{"compound": "a free-standing (211) film of 5 cation layers cut from antipolar orthorhombic (Pbca) ZrO2", "system": "indexed on a 10.1 × 5.3 × 5.1 Å cell, at -1.5% biaxial strain, bare", "method": "PBEsol on r2SCAN+rVV10 geometries", "remark": "not checked against measurements", "specific surface energy (mean of both faces, relative to the equally strained crystal) [J/m2]": 1.12, "total energy referenced to the zero-strain bulk monoclinic phase (space group P21/c) [meV per cation]": 362.2, "ΔE_bulk of the parent crystal at the same strain vs. the strain-free m-phase (P21/c) [meV per cation]": 53.8, "magnitude of the vacuum potential step across the slab [eV]": 0.00}
{"compound": "ZrRhSn", "space_group": "P6̄2c", "system": "r2SCAN lattice parameters and atomic positions", "method": "HSE06 + Boltzmann transport with a constant mean free path", "remark": "the same calculation in r2SCAN missed its lab check; so anisotropic that a polycrystal's value can lie far from the mean", "ordinary low-field Hall coefficient R_H for B ∥ a at 295 K (negative for electrons) [×10⁻¹⁰ m³/C]": -9.18, "low-field ordinary R_H (295 K, H ∥ c) [×10⁻¹⁰ m³/C]": -24.2, "direction-averaged ordinary low-field Hall coefficient R_H at 295 K (negative for electrons) [×10⁻¹⁰ m³/C]": -14.2}
{"compound": "La2Zn17", "space_group": "R-3m", "system": "r2SCAN structure", "method": "LAK", "specific Sharvin conductance, (0001) plane [×10¹⁵ S/m²]": 0.355, "specific Sharvin conductance, (101̄0) plane [×10¹⁵ S/m²]": 0.343, "specific Sharvin conductance, (112̄0) plane [×10¹⁵ S/m²]": 0.337, "specific Sharvin conductance, (101̄1) plane [×10¹⁵ S/m²]": 0.346}
{"compound": "Si transport along the Σ9 (221) symmetric [11̄0]-tilt grain boundary in face-centered cubic Cu", "method": "r2SCAN meta-GGA", "remark": "this method missed its lab check", "substitutional Si energy relative to the most stable Si site there [eV]": 0.00, "energy of the Si_Cu–v_Cu pair above the most favourable Si configuration there [eV]": 0.54, "ΔE of the Si interstitial or interstitialcy vs. the most stable Si configuration there [eV]": 0.74}
{"compound": "gas-phase reaction Ru(EtCp)Me(CO)2 → Ru(EtCp)Me(CO) + CO", "method": "a collision-limit estimate on CCSD(T)//PBE0-D3(BJ)", "remark": "not checked against measurements", "log10 of the upper limit to the high-pressure-limit rate constant (s⁻¹) at 200 °C": -3.9, "log10 of the upper limit to the high-pressure-limit rate constant (s⁻¹) at 300 °C": 0.0, "log10 of the upper limit to the high-pressure-limit rate constant (s⁻¹) at 400 °C": 2.8}
{"compound": "Ti(HBr)(NH)Br₂(ads) on TiN(100) with N/Ti termination", "method": "r2SCAN+rVV10//rev-vdW-DF2", "remark": "the same calculation in rev-vdW-DF2 missed its lab check; some starts fell apart, so it may be short-lived", "ΔE_form (ref. Ti(s), HBr(g), NH₃(g), H₂(g)) [eV]": -6.26}
{"compound": "gas-phase reaction TeI2 + NH3 → TeI(NH2) + HI", "method": "transition-state theory on PBE0-D3(BJ)//ωB97M-V", "remark": "not checked against measurements; the saddle lies below the separated products; the barrier from the reactants' complex may be much higher", "log10 of the effective first-order rate constant in s⁻¹ for 100 Pa of coreactant at 200 °C": -4.9, "log10 of the effective first-order rate constant in s⁻¹ for 100 Pa of coreactant at 300 °C": -3.7, "log10 of the effective first-order rate constant in s⁻¹ for 100 Pa of coreactant at 400 °C": -2.8}
{"compound": "gas-phase reaction ZrEt(NMe2)3 → ZrH(NMe2)3 + C2H4", "method": "ωB97M-V//PBE0-D3(BJ)", "remark": "not checked against measurements", "enthalpy of reaction at 298 K [kJ/mol]": 111.8, "ΔG_rxn at 298 K and 1 bar [kJ/mol]": 70, "ΔG_rxn at 500 K and 1 bar [kJ/mol]": 39, "ΔG_rxn at 700 K and 1 bar [kJ/mol]": 9}